DFT results

crystal; symmetry; theory; remark; result
Rh6ZnGa5; Cmmm; r²SCAN; -; "average Bader charge of Rh -0.65 e; average Bader charge of Zn 0.53 e; average Bader charge of Ga 0.68 e"
Ac1 Be1 Ir1 N1; P4/nmm; r²SCAN; -; "distance between the nearest beryllium and nitrogen atoms 1.63 Å; distance between the nearest iridium and beryllium atoms 2.37 Å; distance between the nearest actinium and nitrogen atoms 2.62 Å"
Pd1 Rh4 Sc5; P4/mmm; r²SCAN; -; "reflectance dip wavelength 440 nm; reflectance R(λ_dip) 27 %"
Cu2 Fe1 Pd6; C2/m; r²SCAN; -; "orbital-resolved DOS at E_F for Fe 3d (eV⁻¹ per Fe atom) 0.40; orbital-resolved DOS at E_F for Pd 4d (eV⁻¹ per Pd atom) 0.46; orbital-resolved DOS at E_F for Cu 3d (eV⁻¹ per Cu atom) 0.15"
Al3 La4 Si1; Pmm2; r²SCAN; metallic, and in good metals electrons carry most of the heat; "bulk modulus divided by modulus of rigidity 1.81; longitudinal wave speed c_L 4.22 km/s; transverse elastic wave velocity v_t 2.38 km/s; average sound velocity 2.64 km/s; Debye temperature θ_D 257 K; minimal lattice thermal conductivity (k_min) 0.53 W/mK"
B10 Na2 O17 Tl2; C2/c; r2SCAN shifted to the HSE06 gap + SOC; -; "direct absorption onset at α = 1 μm⁻¹ 5.51 eV; calculated energy difference ΔE (absorption onset minus band gap) 0.14 eV; direct absorption onset at α = 10 μm⁻¹ 5.78 eV; α_dir(589 nm) 0.00 per μm; ideal PCE at 0.5 μm absorber thickness (direct transitions only) 0.0 %"
FeC6N6H4; P21/c; r2SCAN+rVV10; -; "energy above hull (E_hull) 376 meV/atom; cohesive energy per atom 5.04 eV atom⁻¹; crystallographic density D_x 1.62 g/cm3"
AgTeSe4; P2/c; r2SCAN+rVV10; -; "average volume of silver atoms by Bader partitioning 21.7 Å³; average volume of tellurium atoms by Bader partitioning 29.9 Å³; average volume of selenium atoms by Bader partitioning 27.6 Å³"
Ge1 Ru1 Tm1; Pnma; r²SCAN; -; "elastic stiffness C44 55.3 GPa; elastic stiffness C55 45.8 GPa; elastic stiffness C66 67.0 GPa"
Ca1 K2 O12 Pu3; P1̄; r2SCAN+U; -; "n(O 2p) per atom summed over filled states 4.5; centre of gravity of the occupied O 2p states with respect to the top of the valence band -2.32 eV"
Ac2 S6 Sc1 Tm1; P2₁/c; HSE06; 4f levels left out; "calculated min. direct gap 3.13 eV; calculated E_g^SOC 3.08 eV; calculated smallest same-k valence-to-conduction gap with SOC 3.08 eV"
Ag1 Ca1 In1 La1; F4̄3m; r²SCAN; -; "interband contribution to ε_2 at 3 eV 5.1; interband contribution to ε_2 at 5 eV 5.5"